1. extra Ag atom at an interstitial site near the amorphous HfO2/amorphous InGaZn4O7 interface, 3.7 Å past interface 2 into the amorphous InGaZn4O7, for q = +5 bound to 4 O, for q = +1 bound to 3 O + 3 Zn: hybrid DFT (HSE06) (remark: one site in one model; includes a wider rearrangement of the stack; involves a charge at which the stack's own anions bond to each other; the defect moves or rebonds away from this site; its depth differs with its charge) E(+3/+1) − E_V, with E_V of amorphous InGaZn4O7 1.12 eV, E_c − E(+3/+1), amorphous InGaZn4O7 1.36 eV, E(+3/+1) − E_V, with E_V of amorphous HfO2 1.14 eV, E_c − E(+3/+1), amorphous HfO2 4.41 eV
2. bilayer of GaSe-type GaInS2 (S-Ga-In-S from the bottom) on GaSe midway between AbbA BaaB and AbbA CbbC stacking, site order bottom to top, uppercase = anion, coherently strained layers: HSE06-D3(BJ) on r2SCAN+rVV10 geometries (remark: not checked against measurements; sensitive to the layer spacing, which this method didn't relax) stacking energy relative to AbbA BaaB 19.36 meV per unit cell
3. O substituting for N at the Σ5 (310)[001] symmetric tilt grain boundary in rock-salt TiN, N substitutional site, 2.1 Å off the boundary plane, 1 solute/0.57 nm²: DFT (r2SCAN) (remark: not checked against measurements) segregation energy relative to a substitutional site in bulk TiN (negative = favorable segregation) -0.63 eV
4. argutite (germanium oxide), Hg_Ge center, charge 0, spin 1, about D2h symmetry, nucleus: Ge with 6 O at 1.84 to 1.93 Å, 2.95 Å from the atom with the most spin, mean of 2 alike: r2SCAN on HSE06 geometries C_Q(⁷³Ge) -26.4 MHz, site spin magnetisation (Voronoi-cell integration) -0.003 electrons
5. IrCl3 adsorbed on Si-terminated IrSi(011) (axes b < a < c) precovered with 7.6 CH3 per nm², 1.57 nm² cell: optB88-vdW//rev-vdW-DF2 (remark: the same calculation in rev-vdW-DF2 missed its lab check on clean surfaces; the layer rearranges into a higher form than its reference, and a lower one may exist; it may split as it lands; a bond is so stretched that an adsorbate may be little more than its pieces; an adsorbed state may be short-lived) adsorption energy penalty vs. the clean surface (positive = weaker binding) 2.46 eV
6. isolated Nb atom adsorbed on the clean α-Al2O3(0001) surface, non-reacted adsorption configuration: HSE06+D3(BJ)//r2SCAN+rVV10 (remark: the same calculation in r2SCAN+rVV10 missed its lab check) E_bind vs. free atom (> 0 if bound) 3.20 eV
7. BN in F-43m, interstitial N, net spin 1 μB at charge 0 and 0 μB at charge -1: DFT (r2SCAN) ΔQ (0/-1) 0.63 amu^½ Å, largest atom displacement on changing charge state, 0/-1 0.06 Å
8. biaxially strained (−1.5%) clean Si(001)-(2×1), neutral Ga atom on Si's site, lateral cell area of 2.29 nm²: HSE06-D3(BJ)//r2SCAN+rVV10 (remark: r2SCAN+rVV10 missed its lab check; includes a rearrangement of the surface; its electronic state is in doubt; may include the trapping of the dopant's carrier) segregation energy from the ninth to the second atomic layer, negative if favourable -0.71 eV
9. reaction RuCp2* → Ru(Cp)* + (Cp)* on Ru(10-15) precovered with 8.9 O per nm², lateral cell area: 1.69 nm²: harmonic transition-state theory on RPBE//rev-vdW-DF2 (remark: the layer has a lower arrangement that the search missed; the layer rearranges into a higher form than its reference, and a lower one may exist; the search may have missed a lower arrangement of the layer; may be too fast, as any rise to the separated fragments isn't counted) log10 of the probability of reaction per impinging gas molecule at 300 °C, provided the layer does not block it -17.1
10. P4̅m2 InAlP2 with Ge at 1.4×10²¹ cm⁻³ on 6.25% of P sites, periodically doped ordered alloy, neutral impurities, r2SCAN cell parameters from before doping, excluding SOC: DFT (r2SCAN) (remark: the same calculation in HSE06 missed its lab check) theoretical dopant-induced band-gap change ΔE_g between host-derived band edges -0.266 eV
11. the gas-phase abstraction Mo((CH3)3CN)2(N(CH3)2)2 + H → Mo((CH3)3CN)2(CH3NCH2)(N(CH3)2) + H2: ωB97X-D3(BJ) S(products) − S(reactants) at 298 K and 1 bar 25.5 J/(mol K), ΔZPE_rxn -10.7 kJ mol⁻¹
12. amorphous oxide of Ga and Zn in the atomic ratio 5:1, Ga atom (bonded to 5 O at 1.91 to 1.98 Å), quenched sample no. 7, free of defects: DFT (r2SCAN) (remark: such values missed their lab check; a learned potential made the glass) C_Q (e²qQ/h) of ⁷¹Ga 20.7 MHz, asymmetry parameter η of the electric field gradient tensor 0.31